First-principles data

cubic BAs (space group F-43m), Hf on B's site, charge +1, Hf relaxed off the site; DFT (r2SCAN); on-site force constant of Hf along the softest direction: 6.2 eV/Å²; on-site IFC of Hf (intermediate axis): 27.0 eV/Å²; on-site IFC of Hf (stiffest axis): 27.0 eV/Å²